Compound & System & Theory & Remark & Result \\
\hline
Nb_3 cluster on the clean RuO2(110) surface & minimum-energy geometry found, adsorbate–surface reaction allowed & PBEsol & it reacts with the surface, and a lower structure may well be missing; the slab's magnetism may be an artefact & shortest Nb-Nb distance within the cluster 3.00 Å; shortest distance to a surface O atom 1.90 Å; net Bader charge on the cluster 6.66 e; net Hirshfeld spin moment on the cluster 0.0 μB; adhesion energy against the free cluster frozen in this shape (positive if bound) 26.36 eV \\
aqueous oxidation of the Si-As bond of SiF3-AsH2 (a cluster model of arsenic-doped silicon) by HO2⁻ & 3 additional explicit water molecules, 1 M etchant, stepwise oxidation & LC-ωPBE-D3(BJ)/SMD//B3LYP-D4 & this method missed its lab check; the change with temperature is unreliable & log10 of the Eyring rate per bond in s⁻¹ (80 °C, 1 mol/L of etchant) 3.2 \\
tetragonal (P4mm) KNbO3(001) sandwiched between short-circuited Ag(001) electrodes & 17 cation planes thick, ending in NbO2, fcc Ag strained to fit the film, started as one domain, polarity named as it started & RPBE on r2SCAN+rVV10 geometries & the same calculation in HSE06 missed its lab check; the film split into two opposed domains, so its polarization and field are only means; sensitive to the k-mesh; carriers spilled into the film in r2SCAN+rVV10, so barriers and fields reflect a pinned band edge, not the interface; rough, as the potential in the film isn't linear & electron barrier (interface that the polarization points away from) -0.49 eV; electron barrier (interface that the polarization points toward) -0.45 eV; hole barrier (interface that the polarization points away from) 2.09 eV; hole barrier (interface that the polarization points toward) 2.05 eV \\
amorphous In-Ga oxide (In:Ga = 3:1) & In atom (neighbours O at 2.09, 2.18, 2.21, 2.34 and 2.43 Å; H at 1.74 Å; nearest metal Ga at 3.11 Å; 1.74 Å from the defect) at interstitial H (charge -1; as H on metal; nearest metals In at 1.7 Å, In at 2.1 Å, In at 2.9 Å, Ga at 3.0 Å and In at 3.6 Å) & LAK ΔSCF on r2SCAN geometries & not checked against measurements; a learned potential made the glass; usually not the lowest form at this charge; includes a lasting rearrangement of the glass; without the cell's charged background, about 0.2 eV higher per unit of positive charge & core-level In 3d binding-energy shift (relative to its element's mean in the defect-free film) -0.10 eV \\